Within DFT-r2SCAN, a (10-1) slab of Lu6N5 in C2/m is found to have a work function of 2.26 eV.